First-principles data

Compound & Symmetry & Case & experimental value & Theory & Remark & ΔH$_f$ [eV atom⁻¹] \\
\hline
CsRbOsO$_4$ & I$\bar{4}$, No. 82 & - & - & GGA-PBEsol & - & -1.37 \\
Na$_2$InBiBr$_6$ & R3, No. 146 & - & - & HSE06 & - & -1.20 \\
LiTiPt6 & P4/mmm & - & - & rMS-RPBEl & doubtful: it includes the strain energy of another functional's geometry & -0.71 \\
CoFe$_4$Ni$_3$ & C2, No. 5 & - & - & PET-OMat-S (machine-learned potential) & - & 0.00 \\
Cs2ThI6 & No. 225 & - & - & GGA-PBEsol & - & -1.62 \\
CdTe2O5 & C2/c & - & - & SevenNet-l3i5+D3(BJ) (machine-learned potential) & - & -1.11 \\
Hf2FeIr3 & Cmmm & - & - & TM & doubtful: it includes the strain energy of another functional's geometry & -0.70 \\
Ir$_2$Bi$_5$O$_{12}$ & C2/m, No. 12 & - & - & LDA & doubtful: it includes the strain energy of another functional's geometry & -1.39 \\
NbB12 & Fm-3m & - & - & GGA-PBEsol & - & -0.04 \\
MgHg$_4$SeTe$_4$ & R3m, No. 160 & - & - & LDA & doubtful: it includes the strain energy of another functional's geometry & -0.26 \\
CsNaZn$_3$O$_4$ & Cm, No. 8 & - & - & MACE-MPA-0 (machine-learned potential) & - & -1.48 \\
Li$_2$ZnSiTe$_4$ & P1, No. 1 & - & - & SevenNet-0 (machine-learned potential) & - & -0.48 \\
corundum-type gallia & - & - & Ga2O3 (monoclinic, C2/m): formation enthalpy -1089.1 kJ/mol (298 K) & WC & doubtful: it includes the strain energy of another functional's geometry & -1.91 \\
NaAu2PO4 & I-42m & - & - & GGA-PBEsol & - & -1.15 \\
Ca$_2$NiCu$_3$Ga$_4$ & P$\bar{4}$m2, No. 115 & - & - & GGA-PBEsol & - & -0.35 \\
MnCo$_3$Al$_2$Ga$_2$ & P4/mmm, No. 123 & 8% unlike-species pairs, P4/mmm ordering & - & MACE-MPA-0 (machine-learned potential) & - & -0.39 \\
TiTa$_2$NiAl$_8$ & Fmmm, No. 69 & 80% unlike-species pairs, Fmmm ordering & - & GGA-PBEsol & - & -0.25 \\
Ni$_5$PdAl$_2$ & I4/mmm, No. 139 & - & - & GGA-PBEsol & - & -0.44 \\
Ge2SnS2Te & P-3m1 & - & - & MACE-MPA-0 (machine-learned potential) & - & -0.22 \\
InB$_2$N$_3$ & P6$_3$/m, No. 176 & - & - & r2SCAN+rVV10 & - & -0.67 \\
Ti3FePdNi3 & P4mm & - & - & GGA-PBEsol & - & -0.28 \\
SrMoFeP$_2$ & I$\bar{4}$m2, No. 119 & - & - & HSE06 & - & -0.72 \\
Li2CdSiS2Se2 & Cc & - & - & r²SCAN & - & -1.05 \\
ScAgHfS$_4$ & Imma, No. 74 & - & - & GGA-PBEsol & - & -1.44 \\
TaSn3S7Te & P3m1 & - & - & TM & doubtful: it includes the strain energy of another functional's geometry & -0.44 \\
Mn2Fe5Ni3 & P2/m & - & - & GGA-PBEsol & doubtful & -0.02 \\
InWN$_3$ & Pmc2$_1$, No. 26 & - & - & PET-MAD-S 1.6 (machine-learned potential) & - & -0.14 \\
MgLa2FeSe6 & R-3 & - & - & BEEF-vdW & doubtful: it includes the strain energy of another functional's geometry & -1.16 \\
AgCuZnGeTe$_4$ & I$\bar{4}$, No. 82 & - & - & HSE06 & doubtful: it includes the strain energy of another functional's geometry & -0.27 \\
MnRhGa & Pnma, No. 62 & - & - & GGA-PBEsol & not the ground state & -0.36 \\
Fe4Cu3Pt2 & Imm2 & - & - & r²SCAN & - & -0.08 \\
Rh8Al5Ga3 & P1 & P1 order with 58% unlike pairs & - & r²SCAN & - & -0.86 \\